SrCu2O3 in Cmmm, (101) slab, top layer SrCu2O3, then SrCu2O3 by DFT-r2SCAN → outward relaxation of surface Sr atoms relative to the slab center -0.07 angstrom, outward relaxation of surface Cu atoms relative to the slab center -0.21 angstrom